First-principles data

boron monosulfide [Fmm2], in the BSe lattice by r2SCAN+D3(BJ) -> lowest optical phonon at the zone centre (negative if imaginary) 189.7 cm⁻¹
LaNi2Ga2 [I4/mmm] by PET-OMat-S (machine-learned potential) -> lowest optical phonon at the zone centre (negative if imaginary) -27.77 cm⁻¹
Pd2AgZn [Fm-3m], under 12 GPa by DFT-PBEsol -> lowest optical phonon at the zone centre (negative if imaginary) 172.3 cm⁻¹
La2OSe2 [Ibam] by MACE-MPA-0 (machine-learned potential) -> lowest optical phonon at the zone centre (negative if imaginary) 78.39 cm⁻¹
W4Nb2C3Si3 [P3m1] by PET-MAD-S 1.6 (machine-learned potential) -> lowest optical phonon at the zone centre (negative if imaginary) 54.72 cm⁻¹
Mn3CoNi2 [Pmmm] by DFT-PBEsol (remark: not the ground state) -> lowest optical phonon at the zone centre (negative if imaginary) 131.1 cm⁻¹
Sc3ZnAl3Ge2 [P-62m] by DFT-PBEsol -> lowest optical phonon at the zone centre (negative if imaginary) 127.0 cm⁻¹, resistivity from phonons at 300 K (in the basal plane) 40.17 μΩ cm, resistivity from phonons at 300 K (along c) 48.59 μΩ cm, electron-phonon coupling constant λ 0.404, electrons' mean free path at 300 K 4.630 nm
Sc4PSe3 [Pm-3m], +2% (111) biaxial strain by DFT-r2SCAN -> lowest optical phonon at the zone centre (negative if imaginary) 81.30 cm⁻¹
TiGeO4 [I41/a] by PBEsol+SOC -> lowest optical phonon at the zone centre (negative if imaginary) 120.5 cm⁻¹
Na2GeN2 [I4/mmm], +1.5% (100) biaxial strain, out-of-plane dimension fixed by CHGNet 0.3.0 (machine-learned potential) -> lowest optical phonon at the zone centre (negative if imaginary) -175.8 cm⁻¹
PdAlTe4 [C2/m], -2.4% (001) biaxial strain by PET-OMAD-S (machine-learned potential) -> lowest optical phonon at the zone centre (negative if imaginary) 55.67 cm⁻¹
BSi2As [I-42d], +1% (100) biaxial strain by DFT-r2SCAN -> lowest optical phonon at the zone centre (negative if imaginary) 158.9 cm⁻¹